{"compound": "ZnO:Ge (P63mc, [Ge] = 1.2×10²¹ cm⁻³, 2.78% of Zn sites)", "system": "periodic array of neutral dopants, at the undoped r2SCAN lattice, site symmetry 3m", "method": "r²SCAN", "remark": "not checked against measurements; another form is close in energy, and other methods may prefer it", "fractional change in the c lattice constant if the supercell were relaxed [%]": 0.450, "linear strain transverse to c on releasing the cell constraint [%]": 0.177, "linear lattice dilation per unit dopant density [Å³]": 2.28, "calculated strain-only band gap change ΔE_g on doping [eV]": -0.015}